Calculated properties

| Crystal | System | Functional | Remark | Result |
|---|---|---|---|---|
| (Zn, Zr)-codoped w-GaN with Zn on 16.7% and Zr on 16.7% of cation sites | (0001) film at +2% biaxial strain, one quasi-random Ga32Zn8Zr8N48 cell, uniform polarization reversal through the layered hexagonal structure | r2SCAN | not checked against measurements | switching barrier 281.8 meV per formula unit; energy of the reversed state relative to the start, with the dopants left in place -3.1 meV per formula unit; spontaneous polarization (half the charge switched along c) 111.8 μC/cm² |
| polar o-ZrO2 co-doped with cation-site Y (3.12%) and anion-site Cl (1.56%) | stress-free, one quasi-random Zr31YO63Cl cell, uniform polarization reversal with the polar and spacer layers swapping roles | PBEsol | not checked against measurements; another path to the same state is lower | switching barrier 96.6 meV per formula unit |
| polar Pca2₁ HfO2 containing Gd on 6.25% of cation sites together with compensating O-site vacancies on 1.56% of O sites | (001) film at -3% biaxial strain, one quasi-random Hf30Gd2O63 cell, uniform polarization reversal through the tetragonal structure | r2SCAN+rVV10 | not checked against measurements | switching barrier 74.5 meV per formula unit; energy of the reversed state relative to the start, with the dopants left in place 30.3 meV per formula unit; spontaneous polarization (half the charge switched along c) 57.2 μC/cm² |
| polar o-phase ZrO2 (Pca2_1) doped with Sc on 6.25% of cation sites, with 1.56% of the O sites vacant for charge compensation and a further 3.12% vacant uncompensated | stress-free, one quasi-random Zr30Sc2O61 cell, uniform polarization reversal through the tetragonal structure | r2SCAN | not checked against measurements; probably an upper bound | switching barrier 30.7 meV per formula unit |
| polar Pca2₁ Hf0.5Zr0.5O2 containing Sc on 12.5% of cation sites together with compensating O-site vacancies on 3.12% of O sites | (111) film at +2% biaxial strain, one quasi-random Hf14Zr14Sc4O62 cell, uniform polarization reversal through the tetragonal structure | PBEsol | not checked against measurements; the polar phase is strongly distorted | switching barrier 11.7 meV per formula unit; energy of the reversed state relative to the start, with the dopants left in place 3.8 meV per formula unit; spontaneous polarization (half the charge switched along c) 35.3 μC/cm² |
| polar orthorhombic (Pca21) HfO2 with Sc on 6.25% of the cation sites and compensating vacancies on 1.56% of the O sites | (001) film at +3% biaxial strain, one quasi-random Hf30Sc2O63 cell, lowest unconstrained path found for polarization reversal in 32 formula units | r2SCAN+rVV10 | not checked against measurements; the path passes a structure below both polar states; its saddle is one of uniform reversal | switching barrier 12.1 meV per formula unit |
| polar orthorhombic (Pca21) Hf0.5Zr0.5O2 with uncompensated vacancies on 1.56% of the O sites | (111) film at 0% biaxial strain, one quasi-random Hf16Zr16O63 cell, uniform polarization reversal with oxygen crossing the cation planes, through Pbcm | r2SCAN+rVV10 | not checked against measurements | switching barrier 143.4 meV per formula unit; energy of the reversed state relative to the start, with the dopants left in place 0.0 meV per formula unit; spontaneous polarization (half the charge switched along c) 66.3 μC/cm²; spontaneous polarization (normal to the film) 38.8 μC/cm² |
| o-ZrO2 (Pca2_1) anion-doped with S on 1.56% of the anion sublattice | stress-free, Zr32O63S cell, uniform polarization reversal with oxygen crossing the cation planes, through Pbcm | HSE06 on r2SCAN+rVV10 geometries | not checked against measurements | switching barrier 143.1 meV per formula unit |